Computed values

compound & case & theory & remark & result \\
\hline
reaction tmm* → CH2C(CH)CH2* + H* on Al-terminated θ-CuAl2(001) & tmm: trimethylenemethane & harmonic transition-state theory on RPBE//rev-vdW-DF2 & the surface itself rearranges & log10 of the forward rate constant in s⁻¹ (200 °C) -5.8; log10 of the forward rate constant in s⁻¹ (300 °C) -2.4; log10 of the forward rate constant in s⁻¹ (400 °C) -0.1; log10 of the backward rate constant in s⁻¹ (300 °C, per site at unit coverages) 3.3 \\
cyclo[CCCH₂CH₂CCHCH₂CH](ads) + O(ads) → cyclo[CCCH₂CH₂CCCH₂CH](ads) + OH(ads) on Ir(111) & - & harmonic transition-state theory on r2SCAN+rVV10//rev-vdW-DF2 & the same calculation in rev-vdW-DF2 missed its lab check on barriers & log10 of the forward rate constant in s⁻¹ (200 °C, per site at unit coverages) -1.4; log10 of the forward rate constant in s⁻¹ (300 °C, per site at unit coverages) 1.3; log10 of the forward rate constant in s⁻¹ (400 °C, per site at unit coverages) 3.1; log10 of the backward rate constant in s⁻¹ (300 °C, per site at unit coverages) 1.9 \\
*MoBr₄ + *SiCl₃ → *MoBr₃ + *SiBrCl₃ on Si-terminated tetragonal-phase MoSi₂(112) & - & harmonic transition-state theory on optB88-vdW//rev-vdW-DF2 & the same calculation in rev-vdW-DF2 missed its lab check on barriers; close to its periodic image, so may depend on the cell's size; further bonds break past the saddle & log10 of the forward rate constant in s⁻¹ (200 °C, per site at unit coverages) -2.7; log10 of the forward rate constant in s⁻¹ (300 °C, per site at unit coverages) -0.1; log10 of the forward rate constant in s⁻¹ (400 °C, per site at unit coverages) 1.8; log10 of the backward rate constant in s⁻¹ (300 °C, per site at unit coverages) -3.0 \\
the reaction SiCl2SiCl3* → SiCl3* + SiCl2* on Si-terminated C54-TiSi2(111) & - & harmonic transition-state theory on RPBE//rev-vdW-DF2 & - & log10 of the forward rate constant in s⁻¹ (200 °C) 6.2; log10 of the forward rate constant in s⁻¹ (300 °C) 7.3; log10 of the forward rate constant in s⁻¹ (400 °C) 8.1; log10 of the backward rate constant in s⁻¹ (300 °C, per site at unit coverages) 5.4 \\
the reaction SiH2CH3* → SiHCH3* + H* on Si-terminated Mo5Si3(110) & - & harmonic transition-state theory on optB88-vdW//rev-vdW-DF2 & the same calculation in rev-vdW-DF2 missed its lab check on barriers; the barrier may be too low, as DFT didn't follow the whole path & log10 of the forward rate constant in s⁻¹ (200 °C) 6.3; log10 of the forward rate constant in s⁻¹ (300 °C) 7.4; log10 of the forward rate constant in s⁻¹ (400 °C) 8.3; log10 of the backward rate constant in s⁻¹ (300 °C, per site at unit coverages) 7.5 \\
CH₃C(CH)CHC(CH₂)CH₂(a) → CH₃C(C)CHC(CH₂)CH₂(a) + H(a) on the Ru(10-15) facet & - & harmonic transition-state theory on optB88-vdW//rev-vdW-DF2 & the same calculation in rev-vdW-DF2 missed its lab check on barriers & log10 of the forward rate constant in s⁻¹ (200 °C) 10.0; log10 of the forward rate constant in s⁻¹ (300 °C) 10.6; log10 of the forward rate constant in s⁻¹ (400 °C) 11.0; log10 of the backward rate constant in s⁻¹ (300 °C, per site at unit coverages) 4.7 \\
MoOBr(a) → MoBr(a) + O(a) on the Mo(111) facet & - & harmonic transition-state theory on RPBE//rev-vdW-DF2 & - & log10 of the forward rate constant in s⁻¹ (200 °C) 5.5; log10 of the forward rate constant in s⁻¹ (300 °C) 6.8; log10 of the forward rate constant in s⁻¹ (400 °C) 7.7; log10 of the backward rate constant in s⁻¹ (300 °C, per site at unit coverages) 8.4 \\
the reaction Ti(N(CH3)2)2(NH2)* → Ti(HN(CH3)2)(N(CH3)2)(NH)* on N/Ti-terminated TiN(100) & - & harmonic transition-state theory on r2SCAN+rVV10//rev-vdW-DF2 & the same calculation in rev-vdW-DF2 missed its lab check on barriers & log10 of the forward rate constant in s⁻¹ (200 °C) -1.0; log10 of the forward rate constant in s⁻¹ (300 °C) 1.5; log10 of the forward rate constant in s⁻¹ (400 °C) 3.3; log10 of the backward rate constant in s⁻¹ (300 °C) 8.7 \\
CH₃CH(CH₂)CH₃ transfer from adsorbed Al(CH₃CH(CH₂)CH₃)Cl to the Al/Sc-terminated Al₃Sc(111) surface leaving adsorbed AlCl & - & harmonic transition-state theory on r2SCAN+rVV10//rev-vdW-DF2 & the same calculation in rev-vdW-DF2 missed its lab check on barriers & log10 of the forward rate constant in s⁻¹ (200 °C) 0.2; log10 of the forward rate constant in s⁻¹ (300 °C) 2.5; log10 of the forward rate constant in s⁻¹ (400 °C) 4.0; log10 of the backward rate constant in s⁻¹ (300 °C, per site at unit coverages) 5.0 \\
surface reaction CHCCCHCHC_ads → CCHCHC_ads + CHC_ads over Rh(211) & - & harmonic transition-state theory on RPBE//rev-vdW-DF2 & - & log10 of the forward rate constant in s⁻¹ (200 °C) -0.2; log10 of the forward rate constant in s⁻¹ (300 °C) 2.2; log10 of the forward rate constant in s⁻¹ (400 °C) 3.9; log10 of the backward rate constant in s⁻¹ (300 °C, per site at unit coverages) -2.2 \\
surface reaction iPr-amd(ads) + NH₃(ads) → HiPr-amd(ads) + NH₂(ads) on Co(0001) & HiPr-amd: N,N'-diisopropylacetamidine, iPr-amd: N,N'-diisopropylacetamidinate & harmonic transition-state theory on RPBE//rev-vdW-DF2 & - & log10 of the forward rate constant in s⁻¹ (200 °C, per site at unit coverages) -1.3; log10 of the forward rate constant in s⁻¹ (300 °C, per site at unit coverages) 1.0; log10 of the forward rate constant in s⁻¹ (400 °C, per site at unit coverages) 2.6; log10 of the backward rate constant in s⁻¹ (300 °C, per site at unit coverages) 8.4 \\
COH* → OH* + C* on Al/Ni-terminated NiAl(110) & - & harmonic transition-state theory on optB88-vdW//rev-vdW-DF2 & the same calculation in rev-vdW-DF2 missed its lab check on barriers & log10 of the forward rate constant in s⁻¹ (200 °C) 10.0; log10 of the forward rate constant in s⁻¹ (300 °C) 10.4; log10 of the forward rate constant in s⁻¹ (400 °C) 10.7; log10 of the backward rate constant in s⁻¹ (300 °C, per site at unit coverages) 1.2 \\
reaction Co(CH₃CH(CH₂)NC(CH₃)NCH(CH₃)CH₃)* → Co* + CH₃CH(CH₂)NC(CH₃)NCH(CH₃)CH₃* on Al/Co-terminated CoAl(110) & - & harmonic transition-state theory on RPBE//rev-vdW-DF2 & the program warned about an electronic state; the barrier may be far too high, as the path may not begin at the reactant's lowest pose; DFT didn't follow the whole path & log10 of the forward rate constant in s⁻¹ (200 °C) 0.5; log10 of the forward rate constant in s⁻¹ (300 °C) 2.6; log10 of the forward rate constant in s⁻¹ (400 °C) 4.2 \\
Ta(C₂H₅)Br₄(a) + H(a) → TaBr₄(a) + C₂H₆(a) on Al₃Ta(110) (Al-terminated) & - & harmonic transition-state theory on rev-vdW-DF2 & this method missed its lab check on barriers; a lower minimum lies just before the saddle & log10 of the forward rate constant in s⁻¹ (200 °C, per site at unit coverages) 10.1; log10 of the forward rate constant in s⁻¹ (300 °C, per site at unit coverages) 10.6; log10 of the forward rate constant in s⁻¹ (400 °C, per site at unit coverages) 11.0 \\
dissociation of adsorbed CH₃CHCH₂ into CH₂CHCH₂* and H* on Si-terminated NiSi₂(111) & - & harmonic transition-state theory on r2SCAN+rVV10//rev-vdW-DF2 & the same calculation in rev-vdW-DF2 missed its lab check on barriers & log10 of the forward rate constant in s⁻¹ (200 °C) 5.7; log10 of the forward rate constant in s⁻¹ (300 °C) 7.1; log10 of the forward rate constant in s⁻¹ (400 °C) 8.0; log10 of the backward rate constant in s⁻¹ (300 °C, per site at unit coverages) 7.6; log10 of the reaction probability per collision from the gas (300 °C) -0.6 \\
scission of PH₂* into PH* and H* on Si-terminated MnP-type RhSi(011) (cell axes ordered b < a < c) & - & harmonic transition-state theory on rev-vdW-DF2 & this method missed its lab check on barriers & log10 of the forward rate constant in s⁻¹ (200 °C) 8.9; log10 of the forward rate constant in s⁻¹ (300 °C) 9.7; log10 of the forward rate constant in s⁻¹ (400 °C) 10.2; log10 of the backward rate constant in s⁻¹ (300 °C, per site at unit coverages) 8.1 \\